According to r²SCAN, YNb2Fe2 in I4/mmm, no. 139 has an imaginary part of the interband dielectric function at 0.5 eV of 48, an imaginary part of the interband dielectric function at 0.75 eV of 44, an imaginary part of the interband dielectric function at 1 eV of 36, an imaginary part of the interband dielectric function at 1.25 eV of 32, an imaginary part of the interband dielectric function at 1.5 eV of 29 and an imaginary part of the interband dielectric function at 2 eV of 25.

At the r²SCAN level, WPt9Ga2 in P4/mmm, no. 123 shows an imaginary part of the interband dielectric function at 3 eV of 23 and an imaginary part of the interband dielectric function at 5 eV of 7.8.

At the r²SCAN level, Y2AgIn3 in P3m1, no. 156 shows an imaginary part of the interband dielectric function at 3 eV of 16 and an imaginary part of the interband dielectric function at 5 eV of 7.1.

According to r²SCAN, CuGaAl6 in P4/mmm, no. 123 has an imaginary part of the interband dielectric function at 3 eV of 10 and an imaginary part of the interband dielectric function at 5 eV of 2.8.